compound	space group	system	functional	remark	result	experiment
Mn-Pt-Cu compound MnPtCu2	P4/mmm, tetragonal	at 10 gigapascals	HISS	-	N(E) within ~0.2 eV of E_F 0.143 states/eV per atom; spin polarisation in the vicinity of the Fermi level -5.59 %; maximum local spin moment 4.368 μB	-
Ir-Co-Cu-Al compound IrCo3CuAl3	P4mm, tetragonal	-	MACE-MPA-0 (machine-learned potential)	-	formation enthalpy -0.32 eV per atom	-
Hf-Mo compound Hf2Mo	C2/m, monoclinic	-	r²SCAN	-	mass per unit volume 12.75 g cm⁻³; mean NN distance 2.757 Å; cell parameter a 10.19 Å; length of lattice vector b 4.742 Å; c lattice constant 5.892 Å; lattice angle β of the conventional cell 124.0 degrees	-
HgTe	P3221	-	r2SCAN+D3(BJ)	doubtful	effective mass of electrons 0.39 m₀	HgTe (cubic, F-43m): electron mass = 0.03 m_e
TiPt2S2Se4	Cm	-	HSE06+D3	-	cell parameter a 18.13 Å; length of lattice vector b 3.586 Å; c lattice constant 5.767 Å; mass per unit volume 7.246 g cm⁻³; mean NN distance 2.421 Å; lattice angle β of the conventional cell 89.81 degrees	-
GeMg2O6Ti	C2/m, monoclinic	-	MACE-MPA-0 (machine-learned potential)	-	Voigt–Reuss–Hill shear modulus 54.12 GPa; Hill Young's modulus E_H 146.2 GPa; polycrystalline Poisson's ratio ν (Hill average) 0.351; polycrystalline longitudinal sound velocity 7.216 km s⁻¹; polycrystalline transverse sound velocity 3.459 km s⁻¹; Θ_D (elastic) 542.4 K	-
Mn-Co-Ga compound Mn3CoGa4	P4/mmm, tetragonal	ε_biax = +2% in the (110) plane	GGA-PBEsol	-	mean atomic volume 12.9 Å^3/atom	-
Hf2Ti2In	Pmmm	+2% biaxial strain in the (001) plane	LDA	-	N(E) within ~0.2 eV of E_F 1.105 states/eV per atom	-